CdRhF6 [R-3, #148] (on the lattice of HgRhF6) was studied in r2SCAN, where its magnetic moment equals 0.12 Bohr magnetons per atom. Within PET-OMat-S (machine-learned potential), Mg2ScZrAu2Ag2 [P-4m2] is found to have a formation enthalpy of -0.47 eV/atom. Within AM05, CsRb3AuI2Cl [Pm, #6] (remark: doubtful: it includes the strain energy of another functional's geometry) is found to have a mixing enthalpy with respect to P2/m Rb4AuI2Cl and P2/m Cs4AuI2Cl of 1.927 meV per atom. Al2PAs [Pmc21, #26] (at 4 GPa) was studied in GFN1-xTB (tight binding), where its atomic volume equals 20.4 Å³/atom. BaAgAl6 [P4/mmm, #123] was studied in PBEsol+D3(BJ), where its N(E) within ~0.2 eV of E_F equals 0.296 states/eV per atom. Ba4BiTaO8 [Cmmm, #65] was studied in r2SCANh, where its calculated lowest direct bandgap equals 3.246 eV. Within r2SCAN, BaFeZnF6 [P312, #149] is found to have an atomic volume of 15.8 Å³/atom. Within r2SCAN+D4, NaLiSrSiO4 [I-4] (-3% biaxial strain in the (001) plane) is found to have an atomic volume of 11.6 Å³/atom.